Calculated properties

r²SCAN run on MgIn2Ga2 in P4/mbm finished: minimum Ga–Ga interatomic distance = 2.57 Å, dNN(In–Ga) = 2.88 Å, dNN(Mg–Ga) = 2.89 Å
r2SCAN+rVV10 run on BaSrAu₂Bi₂ in P-3m1, #164 finished: ρλ figure of merit along the worst transport axis = 846 ×10⁻¹⁶ Ω m²
r2SCAN shifted to the HSE06 gap run on TcO(SO4) in C2/c finished: refractive index n (λ → ∞) = 2.19, ε∞ = 4.81, index of refraction at 589 nm = 2.44, birefringence in the long-wavelength limit = 0.571, optical birefringence at 589 nm = 0.911, direct-transition absorption onset at α = 1 × 10⁴ cm⁻¹ = 2.13 eV
r²SCAN run on Fe2Pt9Ga in P4/mmm finished: mean Fe Bader volume = 9.5 Å3, mean Pt Bader volume = 16.4 Å3, mean Ga Bader volume = 10.3 Å3